Q: What does PET-OMat-S (machine-learned potential) give for Co3Pt2Pd3 (P4mm) (remark: without LO-TO splitting)?
A: The highest zone-center phonon frequency is 233 cm-1.

Q: What does SevenNet-0 (machine-learned potential) give for BiScO3 (bismuth scandate) (R3m) (at 5 GPa)?
A: The enthalpy relative to the R3c structure is 61.57 meV/atom.

Task: estimate the PBE+D3(BJ) result for MgZnCl4 (C2/m) (biaxially strained by +0.8% in the (100) plane) (remark: without LO-TO splitting).
Answer: highest zone-center phonon frequency 318 cm-1

Task: estimate the r²SCAN+D3(BJ) result for LiHgP (F-43m) (+1% biaxial strain in the (111) plane).
Answer: calculated band gap 0.00 eV

Task: estimate the PBEsol result for YAlO3 (yttrium orthoaluminate) (R-3c) (+1.5% (0001) biaxial strain, out-of-plane dimension fixed).
Answer: energy relative to the unstrained cell 7.062 meV/atom and mean in-plane stress, positive in tension 7.706 GPa

Q: What does LDA give for an atomically thin sheet of VTe2 (vanadium ditelluride) (remark: without LO-TO splitting)?
A: The highest zone-center phonon frequency is 320 cm-1.

Task: estimate the PBEsol result for Ag3CuNi2Sn2 (Pm) (biaxially strained by -2% in the (001) plane).
Answer: density of states within about 0.4 eV of the Fermi level 0.399 states/eV per atom, energy relative to the unstrained cell 6.086 meV/atom and mean in-plane stress, positive in tension -3.212 GPa

Q: What does GW (G0W0@PBEsol) give for GeSiN2O (Cm) (-3.6% (001) biaxial strain, out-of-plane dimension fixed)?
A: The calculated band gap is 6.26 eV.

Q: What does SevenNet-l3i5 (machine-learned potential) give for CuBi2O6 (P4_2/mnm)?
A: The volume is 13.5 Å³/atom.

Q: What does PBE+D3(BJ) give for ZB indium phosphide (biaxially strained by +2% in the (001) plane)?
A: The energy relative to the unstrained cell is 5.224 meV/atom and the mean in-plane stress, positive in tension is 1.623 GPa.

Q: What does rev-vdW-DF2 give for 3R graphite (carbon) (input structure in space group C2/m)?
A: The energy relative to the P63/mmc structure is 0.16 meV/atom.

Task: estimate the r²SCAN result for RuCoAl2 (Fm-3m) (uniaxial strain ε = -2.4% along [111]) (remark: without LO-TO splitting).
Answer: highest zone-center phonon frequency 387 cm-1